First-principles data

[DFT (PBEsol)] V3Mn2Al (P4/mmm): C33 = 258.2 GPa, C44 = 100.8 GPa, Poisson's ratio (Hill) = 0.291, aggregate compressional wave velocity VP = 7.209 km s⁻¹, transverse elastic wave velocity in the polycrystal = 3.914 km s⁻¹, θD from elastic constants = 563.9 K
[DFT (r2SCAN)] Y6CuAuAl4 (I4/mmm), on the lattice of Sc6CuAuAl4: C33 = 162.6 GPa, C44 = 93.19 GPa, Poisson's ratio (Hill) = 0.338, aggregate compressional wave velocity VP = 5.648 km s⁻¹, transverse elastic wave velocity in the polycrystal = 2.793 km s⁻¹, θD from elastic constants = 350.1 K